Simulation summary

Within r²SCAN+rVV10, TlTeS (P1) is found to have a magnetic moment of 0.00 μB per atom.
MgAl2S4 (P-3m1) was studied in r²SCAN+rVV10, where its magnetic moment equals 0.00 μB per atom.
Na2NiO2 (Cmc2_1, orthorhombic) was studied in r²SCAN+U+rVV10, where its magnetic moment equals 0.00 μB per atom.
Within r2SCAN meta-GGA, Na2SO3 (P-3, trigonal) is found to have a magnetic moment of 0.00 μB per atom.
Co3Al2B2 (P2/m, monoclinic) was studied in r2SCAN meta-GGA, where its magnetic moment equals 0.29 μB per atom.
defect chalcopyrite ZnGa2S4 (I-4) was studied in r²SCAN+rVV10, where its magnetic moment equals 0.00 μB per atom.
Within GGA-PBEsol, BaPdSi (P2_13, cubic) is found to have a magnetic moment of 0.00 μB per atom.
YAuIn2 (I4/mmm) was studied in r2SCAN meta-GGA, where its magnetic moment equals 0.00 μB per atom.
Mg2SbN3 (C2/m, monoclinic) was studied in HSE06 hybrid DFT, where its magnetic moment equals 0.00 μB per atom.
sulvanite-type Cu3NbS4 was studied in HSEsol, where its magnetic moment equals 0.00 μB per atom.
Sr4GeN4 (P21/c) was studied in r2SCAN meta-GGA, where its magnetic moment equals 0.00 μB per atom.
Ti8O13 (R-3) was studied in r²SCAN+U+rVV10, where its magnetic moment equals 0.00 μB per atom.